First-principles data

Formula & Symmetry & System & Method & DOS within ~0.4 eV of EF [states/eV per atom] \\
\hline
HfFeCoGa & F-43m, no. 216 & Ge_Ga, 1 out of 8 & r²SCAN & 0.532 \\